Hg4Zn2S3Se3 (space group P3m1), -2.25% isotropic strain within the (0001) plane; BEEF-vdW; volume: 26 Å³ per atom
MgAg2GeO4 (space group I-4); MACE-MPA-0 (machine-learned potential); heat of formation: -1.5 eV/atom
TaNiCuAl (space group F-43m); mBEEF; DOS near E_F (about ±0.2 eV): 0.442 states/eV per atom; average Fermi velocity: 4.699 10⁵ m/s
ordered Sn0.5Si2.5N4 (space group Pm); HSE06+BSE; binding energy of the lowest zero-momentum exciton: 0.529 eV; spectral position of the lowest-energy bright exciton: 4.189 eV; n_BSE(589 nm): 2.137
La2NiGa (space group R3m); GGA-PBEsol (remark: without LO-TO splitting); highest optical phonon frequency at Γ: 207 cm^-1
ordered Ga0.5Al0.5P (space group P3m1), +3.6% shear, axes [1-100] and [0001]; r²SCAN; strain energy per atom: 3.603 meV/atom; shearing stress (τ): 1.569 GPa
Hf2N (space group R-3m); GGA-PBEsol; volume: 15 Å³ per atom
Hf2S (space group P63/mmc), +1.5% equibiaxial strain in (0001), other strain components zero; HSE06; DOS near E_F (about ±0.2 eV): 0.313 states/eV per atom; strain energy per atom: 8.212 meV/atom; mean biaxial stress (tension positive): 4.402 GPa
NaCl-type CdSe; HSE06 (remark: without LO-TO splitting); highest optical phonon frequency at Γ: 83 cm^-1 [expt.: CdSe (P63mc): zone-centre TO phonon = 170 cm⁻¹]
Au7Ga (space group Fm-3m); PET-OMat-S (machine-learned potential) (remark: without LO-TO splitting); highest optical phonon frequency at Γ: 139 cm^-1
Cd5ZnSSe5 (space group R3), -1% isotropic strain within the (0001) plane; HSE12s; calculated minimum direct band gap: 1.853 eV; strain energy per atom: 1.638 meV/atom; mean biaxial stress (tension positive): -0.970 GPa
Li7TaO6 (space group R3), +1.2% isotropic strain within the (0001) plane; GGA-PBEsol (remark: without LO-TO splitting); highest optical phonon frequency at Γ: 731 cm^-1
Lu2In3Ga3N8 (space group P3m1); PET-MAD-S 1.6 (machine-learned potential); lowest optical phonon frequency at Γ (imaginary shown as negative): 31.51 cm^-1
RbBe4As3 (space group P4/mmm); PBEsol0; calculated bandgap energy: 1.7 eV
Ti2Ru6B (space group Fm-3m); HSE06; ν_H: 0.328; longitudinal sound velocity v_l (polycrystalline): 6.558 km/s; S-wave velocity of the polycrystalline material: 3.318 km/s; elastic Debye temperature θ_D: 468.8 K
Mg2Al2S2Se3 (space group P-3m1); vdW-DF-C09; lowest optical phonon frequency at Γ (imaginary shown as negative): 37.08 cm^-1
Ga4NP2Sb (space group P-4m2); r²SCAN; volume: 19 Å³ per atom
Au2CuSn (space group R3m), -1.5% biaxial strain in the (10-10) plane; vdW-DF-cx (remark: doubtful); strain energy per atom: 1.312 meV/atom
MgAl2Se4 (space group Cccm); SOGGA11-X; calculated bandgap energy: 3.8 eV
LiCuInAlTe4 (space group I-4); WC (remark: doubtful: it includes the strain energy of another functional's geometry); ΔH_mix relative to Cu2InAlTe4 (I-4) and Li2InAlTe4 (I-4): 9.243 meV/atom
RbKNaRhH6 (space group P3m1); r²SCAN; lowest optical phonon frequency at Γ (imaginary shown as negative): 69.79 cm^-1; average electronic part of the relative permittivity: 2.704; mean long-wavelength refractive index: 1.644; extraordinary minus ordinary refractive index: -0.030
Cu2Al2S3Te (space group C2), +2.25% equibiaxial strain in (100), other strain components zero; PET-MAD-S 1.6 (machine-learned potential); strain energy per atom: 9.402 meV/atom; mean biaxial stress (tension positive): 3.108 GPa
Li2CaOS (space group P4/mmm); LDA; heat of formation: -2.2 eV/atom
Sr2Cr2OSe2F2 (space group I4/mmm), at 12 GPa; PET-OMat-S (machine-learned potential); volume: 16 Å³ per atom